We ran HSE on ordered GeTe0.5Se0.5 (space group P63mc, no. 186) and found that its computed least direct gap is 1.00 eV and its computed band gap with spin-orbit coupling is 0.37 eV. We ran r²SCAN on PtMgTe (space group F-43m, no. 216) and found that its computed band gap is 0.00 eV. When orthorhombic Mo3In2O12 is calculated with r²SCAN, the computed band gap is 4.44 eV. When the (10-13) ZnAgZr surface (space group P63/mmc, no. 194) is calculated with r²SCAN, the surface energy is 1.49 J/m². We ran r²SCAN on MgAs2O5 (space group P-1) and found that its computed band gap is 4.02 eV. We ran DD-r2SCANH with spin-orbit coupling on ordered Mg0.75Cd0.25Te (space group I-42m, no. 121) and found that its excess of the least direct gap over the band gap by DD-r2SCANH is 0.00 eV. We ran RPBE on the (210) ZnNiLa surface (space group Pnma, no. 62) (remark: on (210), next to La, Ni and Zn) and found that its barrier to splitting gaseous N2 in RPBE is 0.59 eV, its barrier to splitting adsorbed N2 in RPBE is 0.82 eV, its transition-state energy for splitting N2 in RPBE is 0.59 eV and its energy of N2's fragments side by side in RPBE is -0.69 eV. We ran r2SCAN+rVV10 on Nb4HSe8 (space group P63/mmc) and found that its formation energy is -0.98 eV per atom.